Simulation summary

1. La-doped polar orthorhombic Hf0.5Zr0.5O2 (Pca2₁) with La on 6.25% of cation sites and charge-compensating vacancies on 1.56% of O sites, (111) film, -2% biaxial strain, Hf15Zr15La2O63 SQS cell, homogeneous polarization switching via Pbcm with O crossing the cation planes: HSE06 on r²SCAN+rVV10 geometries (remark: not checked against measurements) barrier height for polarization switching 152.0 meV per formula unit
2. adsorbed CO2 on hydroxylated hexagonal-phase La2O3(0001) with a hydroxyl density of 10.0 OH nm⁻², molecular adsorption, coverage 0.83 nm⁻²: RPBE-D3//r²SCAN+rVV10 (remark: not checked against measurements; one of several forms of this termination; the surface is metastable, as it has a lower form; a bond of the surface opens) adsorption energy (negative if bound) -0.82 eV